DFT results

formula  case  functional  remark  thermochemical threshold energy at 0 K [eV]
gas-phase dissociative electron attachment e⁻ + PhNMe2 → Ph⁻ + NMe2  parent molecule: N,N-dimethylaniline  r2SCAN-D4//ωB97X-D3(BJ)  not checked against measurements  2.80
Br-loss channel forming AsFBr⁻ in DEA to gaseous AsFBr2  -  r2SCAN-D4//ωB97X-D3(BJ)  not checked against measurements; a ground state's spin is unsure  1.36
gas-phase dissociative ionization e⁻ + HfF4(NMe3) → HfF3(NMe3)⁺ + F + 2 e⁻  -  B2GP-PLYP-D3(BJ)//ωB97X-D3(BJ)  not checked against measurements  12.34
gas-phase dissociative electron attachment e⁻ + Ta(NtBu)(NMe2) → Ta(NMe2)⁻ + NtBu  -  ωB97M-V//ωB97X-D3(BJ)  not checked against measurements  5.61
the gas-phase dissociative electron attachment e⁻ + TaCl(NMe2) → TaCl⁻ + NMe2  -  PBE0-D3(BJ)//ωB97X-D3(BJ)  not checked against measurements; a ground state's spin is unsure  3.08
formation of the TaO⁺/H⁻ ion pair in electron collisions with free Ta(O)H molecules  -  PBE0-D3(BJ)//ωB97X-D3(BJ)  not checked against measurements; a ground state's spin is unsure  9.88
gas-phase ion-pair formation e⁻ + TiF4(py) → TiF3(py)⁺ + F⁻ + e⁻  py: pyridine  PBE0-D3(BJ)//ωB97X-D3(BJ)  not checked against measurements  8.56
gas-phase dissociative ionization e⁻ + SiH2(NEt2) → SiH(NEt2) + H⁺ + 2 e⁻  -  CCSD(T)//ωB97X-D3(BJ)  not checked against measurements  15.69
F-loss channel forming SiCl2I⁻ in DEA to gaseous SiFCl2I  -  ωB97M-V//ωB97X-D3(BJ)  not checked against measurements  3.31
gas-phase dissociative ionization e⁻ + AlH(nPr) → Al(nPr) + H⁺ + 2 e⁻  -  PBE0-D3(BJ)//ωB97X-D3(BJ)  not checked against measurements  15.70
electron ionization of gaseous ReO3(NH2) with neutral loss of ReO3 to leave NH2⁺ and 2 free electrons  -  B2GP-PLYP-D3(BJ)//ωB97X-D3(BJ)  not checked against measurements  15.19
reaction HfF4(CO)(g) + e⁻ → HfF4⁺(g) + CO(g) + 2e⁻  -  ωB97M-V//ωB97X-D3(BJ)  not checked against measurements  14.33
gas-phase dissociative ionization e⁻ + Ni(NMe2) → Ni + NMe2⁺ + 2 e⁻  -  B2GP-PLYP-D3(BJ)//ωB97X-D3(BJ)  not checked against measurements; the double hybrid and the other functionals disagree; spin-contaminated; an electronic state is unsure; a ground state's spin is unsure; the ion is taken intact, though it has a lower isomer  10.13
dissociative (e, 2e) ionisation of an isolated Mo(allyl) molecule into a singly charged molybdenum cation and neutral allyl  -  r2SCAN-D4//ωB97X-D3(BJ)  not checked against measurements  9.05
gas-phase dissociative ionization e⁻ + Hf(iPr)(OMe)3 → Hf(OMe)3⁺ + iPr + 2 e⁻  -  r2SCAN-D4//ωB97X-D3(BJ)  not checked against measurements  8.68
dissociative attachment reaction e⁻ + [InF3]2(g) → InF3⁻(g) + InF3(g)  -  B2GP-PLYP-D3(BJ)//ωB97X-D3(BJ)  not checked against measurements  -0.35
the gas-phase dissociative ionization e⁻ + CrOCl2 → CrOCl + Cl⁺ + 2 e⁻  -  CCSD(T)//ωB97X-D3(BJ)  not checked against measurements; some of this molecule's thresholds have a large triples correction  16.64
reaction Ga(O2CH)3(g) + e⁻ → Ga(O2CH)2⁺(g) + O2CH(g) + 2e⁻  -  r2SCAN-D4//ωB97X-D3(BJ)  not checked against measurements  11.53
reaction ZrHF2(g) + e⁻ → ZrHF⁺(g) + F(g) + 2e⁻  -  r2SCAN-D4//ωB97X-D3(BJ)  not checked against measurements  14.02
the gas-phase dissociative ionization e⁻ + V(SH)4 → V(SH)3 + SH⁺ + 2 e⁻  -  r2SCAN-D4//ωB97X-D3(BJ)  not checked against measurements  13.25
formation of the TiClBr2⁺/Br⁻ ion pair in electron collisions with free TiClBr3 molecules  -  PBE0-D3(BJ)//ωB97X-D3(BJ)  not checked against measurements  8.67
gas-phase dissociative ionization e⁻ + Sn(OH)(dmap) → Sn(OH)⁺ + dmap + 2 e⁻  dmap: 1-dimethylamino-2-propoxo  r2SCAN-D4//ωB97X-D3(BJ)  not checked against measurements  10.66
gas-phase dissociative electron attachment e⁻ + AsH2(NMe2) → AsH(NMe2)⁻ + H  -  B2GP-PLYP-D3(BJ)//ωB97X-D3(BJ)  not checked against measurements  1.91
gas-phase dissociative ionization e⁻ + LuMe → Lu + CH3⁺ + 2 e⁻  -  B2GP-PLYP-D3(BJ)//ωB97X-D3(BJ)  not checked against measurements; an atom's spin-orbit lowering may be too small  12.99